Calculated properties

| Crystal | Space group | Functional | Cell volume per atom [Å^3/atom] |
|---|---|---|---|
| Lu2O2Te | P21/m | PBEsol | 19 |
| InTeCl (indium telluride chloride) | #198 | r2SCAN+rVV10 | 32 |
| Ca6Ni16Si7 | R3m | r²SCAN | 14 |
| Au<sub>2</sub>Ta<sub>2</sub>TiC<sub>2</sub> | #166 | r²SCAN | 14 |
| Ta<sub>4</sub>TiAlLa<sub>4</sub>KO<sub>20</sub> | #2 | r²SCAN | 15 |
| NbCu<sub>5</sub>Sm<sub>2</sub>Ba<sub>4</sub>O<sub>14</sub> | #127 | r²SCAN | 14 |
| Ti3O4 | P-1 | r2SCAN+U | 11 |
| Nb<sub>4</sub>MgO<sub>10</sub> | #1 | r²SCAN | 12 |